B20 PtAl, Au replacing Pt, 1 in 32; HSE06; density of states within about 0.4 eV of the Fermi level 0.126 states/eV per atom
MnGa12 (space group Im-3), Fe substituting for Mn, 1 in 4; PBEsol (remark: doubtful); density of states within about 0.4 eV of the Fermi level 0.343 states/eV per atom; net spin moment of the cell 0.069 μB; largest spin moment on one atom 1.888 μB
Nb5S2 (space group P-1), neutral S vacancy defect, 28-atom cell; HSE06; density of states within about 0.4 eV of the Fermi level 0.515 states/eV per atom
Sc3Se (space group P1); PBEsol (remark: doubtful: it relaxed to a cell whose proportions differ from the given one's by over 8%); density of states within about 0.4 eV of the Fermi level 1.191 states/eV per atom
Au3Ag7Sn (space group P3m1), neutral Au-on-Ag antisite defect (next to 7 Ag, 2 Au and 2 Sn), 33-atom cell; HSE12; density of states within about 0.4 eV of the Fermi level 0.225 states/eV per atom
Y2IrNi (space group P4/mmm), neutral Ir-on-Y antisite defect, 32-atom cell; TASK; density of states within about 0.4 eV of the Fermi level 0.586 states/eV per atom
Pd7Ag6 (space group R-3m); r²SCAN+SOC; density of states within about 0.4 eV of the Fermi level 0.572 states/eV per atom
Sc4Au2AgGa (space group R-3m); r²SCAN; density of states within about 0.4 eV of the Fermi level 0.730 states/eV per atom
Ti3Fe8Al (space group P3m1), neutral Fe vacancy defect (site 1 of 4), 36-atom cell; PBEsol; density of states within about 0.4 eV of the Fermi level 1.100 states/eV per atom; spin polarisation near the Fermi level -3.99 %; net spin moment of the cell 20.65 μB; largest spin moment on one atom 1.410 μB
La3Pt2Si4 (space group C2/m), neutral La-on-Pt antisite, 27-atom cell; HSE06; density of states within about 0.4 eV of the Fermi level 0.427 states/eV per atom
HfIr3 (space group Pm-3m); PBEsol (remark: doubtful); density of states within about 0.4 eV of the Fermi level 0.708 states/eV per atom
La3Rh4Ga2 (space group C2/m), neutral La interstitial, 27-atom cell; PBEsol; density of states within about 0.4 eV of the Fermi level 0.634 states/eV per atom